First-principles data

* B3AlAsSb3 (space group R3m): r2SCAN lowest optical-branch frequency at the BZ center (negative for an imaginary mode) 51.34 cm^-1
* CS2 (space group Cmce): rVV10 lowest optical-branch frequency at the BZ center (negative for an imaginary mode) 40.17 cm^-1
* NbRh3 (space group Pm-3m), +3% (110) biaxial strain, out-of-plane dimension fixed: PBEsol lowest optical-branch frequency at the BZ center (negative for an imaginary mode) 107.2 cm^-1
* VFe3 (space group Pm-3m), +1% strain along the [111] axis, no transverse cell relaxation: PBEsol (remark: doubtful) lowest optical-branch frequency at the BZ center (negative for an imaginary mode) 213.8 cm^-1